Calculations on hexagonal Se5TeZr6 (P-62m) with PET-OMat-S (machine-learned potential) yield a shear modulus (Hill average) of 74.82 GPa, a Young's modulus (Hill average) of 184.0 GPa, a highest zone-centre vibration of the computed cell of 223.0 cm⁻¹, an energy of mixing from ZrTe and ZrSe in the P63/mmc structure of 19.93 meV/atom, a Poisson's ratio (Hill average) of 0.230 and a longitudinal speed of sound in a polycrystal of 5.457 km/s.

With DFT (PBEsol), we obtain for tetragonal Ni2Ta3 (I4/mmm) a formation energy of -0.18 eV/atom.

Calculations on a neutral Hf-on-Ru antisite in Hf2RuGe2 (P4/mbm) (30-atom cell) with r2SCAN meta-GGA yield a mean outward shift of the defect site's first shell of neighbours of 0.073 Å and a largest shift of a host atom of 0.240 Å.

Calculations on trigonal AgAl2Au2La (P-3m1) with r2SCAN+SOC (remark: doubtful: it includes the strain energy of another functional's geometry) yield a formation energy of -0.65 eV/atom.

Calculations on the (100) surface of Si2CSn (Fmm2) (9.2 Å film) with PET-OMat-S (machine-learned potential) yield a surface energy of 0.94 J/m2.

With OFR2, we obtain for rhombohedral C4HfTa4V (R-3m) a density of states within about 0.4 eV of the Fermi level of 0.336 states/eV per atom.

Calculations on trigonal Mo3Nb4Ru2 (P-3m1) with r2SCAN+rVV10 (remark: doubtful: it includes the strain energy of another functional's geometry) yield a formation energy of -0.19 eV/atom.

With HSE12s, we obtain for orthorhombic Ag7Ni (Fmmm) a density of states within about 0.4 eV of the Fermi level of 0.265 states/eV per atom.

Calculations on orthorhombic NZnZr3(1 1 0) surface (Cmcm) (6.4 Å film) with DFT (PBEsol) yield a density of states within about 0.2 eV of the Fermi level of 1.199 states/eV per atom.

Calculations on AuCd-type NbPt with PET-OMat-S (machine-learned potential) yield a volume of 16.6 Å³/atom.

Calculations on Bi at the Pb position in tetragonal Pb2Pt (I4/mcm) (1 in 16) with HSE06 hybrid DFT (remark: doubtful: it includes the strain energy of another functional's geometry) yield a substitution energy of -0.02 eV.

With r2SCAN+SOC, we obtain for orthorhombic ordered Cd0.5Zn0.5O(0 1 0) surface (Cmc2_1) (19.0 Å film) an electron affinity of 5.20 eV.

With r2SCAN+rVV10, we obtain for monoclinic BiO6Pb2Ru(0 0 1) surface (P2_1/c) (4.2 Å film) (remark: not the ground state) a computed band gap of 0.25 eV.

Calculations on hexagonal InRh3 (P6_3/mmc) with DFT (PBEsol) yield a formation energy of -0.15 eV/atom.

With HSE06 hybrid DFT, we obtain for orthorhombic BPd2(0 0 1) surface (Pnnm) (6.2 Å film) (remark: doubtful) a work function of 4.85 eV.

Calculations on an atomically thin sheet of monoclinic BrISc (P2_1/m) (4 layers) with r2SCAN+D3(BJ) (remark: doubtful: the cells may differ in a second way, such as a distortion that only some of them made, so their differences needn't come from the stated change) yield a density of states within about 0.2 eV of the Fermi level of 0.678 states/eV per atom.

With r2SCAN+D3(BJ), we obtain for an atomically thin sheet of rhombohedral ordered In0.5Ga0.5S0.5Te0.5 (R3m) (2 layers) a mean distance to the nearest neighbour of 2.587 Å, a height between the outermost atoms of 13.29 Å and a mean spacing of the layers of 8.296 Å.

Calculations on monoclinic Co6Cu (C2/m) with r2SCAN meta-GGA yield a formation energy of 0.03 eV/atom.

With r2SCAN meta-GGA, we obtain for monoclinic Ag3Sc3Se4Te2 (C2/m) a computed band gap of 0.78 eV.

Calculations on Bi2Sb4S2Te7 (P3m1) with rVV10 yield a computed gap between filled and empty levels of 0.109 eV.

Calculations on CuSnSb (P3m1) with TASK yield a density of states within about 0.4 eV of the Fermi level of 0.353 states/eV per atom.

Calculations on Ge at the P position in monoclinic Br5Ca4P (C2/m) (1 in 4) with r2SCAN+D3(BJ) yield a net spin moment of the cell of 1 μB and a largest spin moment on one atom of 0.410 μB.

With PBEsol+DMFT, we obtain for monoclinic Fe3Ni2Pd4 (C2/m) a largest lasting moment of a d shell in the paramagnet of 2.860 μB and a largest instantaneous moment of a d shell of 2.981 μB.

Calculations on the (010) surface of Hf3ZrC2N2 (C2/m) (8.1 Å film) with r2SCAN meta-GGA yield a work function of 3.06 eV.

With r2SCAN meta-GGA, we obtain for La2Rh2Pd4B (P4/mmm) a density of states within about 0.4 eV of the Fermi level of 0.185 states/eV per atom.

With DFT (PBEsol), we obtain for hexagonal Al6CoGe2(10-10) surface (P-62m) (11.5 Å film) a work function of 4.10 eV.

With r2SCAN+D3(BJ)-ATM, we obtain for a (110) film of MgF2 (about 10 Å thick) an ionization potential of 9.22 eV.

Calculations on monoclinic CuFe3Ni2 (C2) with v2-sregTM yield a magnetic moment of 1.53 μB/atom.

Calculations on Y at the Ir position in rutile IrO2 (1 in 8) with HSE06 hybrid DFT yield a substitution energy of -5.33 eV.

With r2SCAN meta-GGA, we obtain for the (010) surface of Cd4HgS4Se (Imm2) (4.2 Å film) an ionization potential of 5.82 eV.

With r2SCAN meta-GGA, we obtain for Ag2Ga2SSe3 (C2) a mean distance from Ga to its 4 nearest neighbours of 2.389 Å.

Calculations on Ni at the W position in orthorhombic HfSiW (Pnma) (1 in 8) with DFT-LDA (remark: doubtful: it includes the strain energy of another functional's geometry) yield a substitution energy of 0.23 eV.